DFT results

Within PET-MAD-S 1.6+D3(BJ) (machine-learned potential), AgInP2SeS5 (P1) is found to have an E_form of -0.48 eV atom⁻¹. Within DFT (LDA), CuF6Rb (No. 166) (on the lattice of RbAgF6) is found to have an electron effective mass of 3.98 m0. Cu3Ti (No. 221) was studied in DFT (PBEsol), where its lowest optical-branch frequency at the BZ center (negative for an imaginary mode) equals 135.7 cm-1. MoReS4 (No. 187) was studied in DFT (LDA), where its net spin moment equals 0.00 Bohr magnetons per atom. Ba2CuO7Si2 (No. 113) (at 2 GPa) was studied in DFT (PBEsol), where its largest atomic spin magnetic moment equals 0.616 Bohr magnetons. NiAs-type AlAs (-1% biaxial strain in the (0001) plane) was studied in AM05, where its near-Fermi-level density of states (DOS, window half-width ≈ 0.2 eV) equals 0.222 states/eV per atom, its Fermi velocity averaged over the Fermi surface equals 6.370 10⁵ m/s, its elastic strain energy equals 1.365 meV/atom and its mean in-plane stress (negative in compression) equals -1.404 GPa. Within SCAN, Pb3Sr (No. 221) (remark: doubtful) is found to have a near-Fermi-level density of states (DOS, window half-width ≈ 0.2 eV) of 0.464 states/eV per atom and a Fermi velocity averaged over the Fermi surface of 4.638 10⁵ m/s. Within DFT (PBEsol), GeMnZn (No. 129) (remark: not the ground state) is found to have a shear sound speed (polycrystalline) of 2.647 km s⁻¹ and an elastic-constant Debye temperature TD of 364.9 K. CuMg4O5 (No. 87) was studied in MACE-MPA-0 (machine-learned potential), where its K0 equals 156 GPa. Within DFT (PBEsol), Cl6InRbZn (No. 149) (remark: without LO-TO splitting) is found to have a top zone-centre optical mode of 273 cm-1. Within DFT (r2SCAN), Ag2As2S7 (No. 12) (on the lattice of Ag2P2S7) is found to have a near-Fermi-level density of states (DOS, window half-width ≈ 0.4 eV) of 0.511 states/eV per atom. Within DFT (LDA), F6Li2Pb (No. 146) is found to have an electron effective mass of 1.01 m0. Mn2WZn (No. 123) was studied in DFT (r2SCAN), where its net spin moment equals 1.31 Bohr magnetons per atom. Within MACE-MPA-0 (machine-learned potential), Mn4PAs3 (Pm) (+3.6% uniaxial strain along [001]) is found to have an elastic strain energy of 10.18 meV/atom and a uniaxial stress (+ tensile, − compressive) of 6.320 GPa. Within DFT (PBEsol), Al3CuTi2W10 (No. 42) (+4.5% biaxial strain in the (001) plane) is found to have a cell volume per atom of 16.1 Å^3/atom. Au3CuIn2 (No. 156) was studied in DFT (PBEsol), where its calculated density equals 13.51 g/cm^3, its mean distance to the closest neighbouring atom equals 2.737 Å, its cell parameter a equals 3.158 Å, its cell length c equals 12.58 Å and its average nearest-neighbor distance at the 6-coordinate Cu site equals 2.646 Å.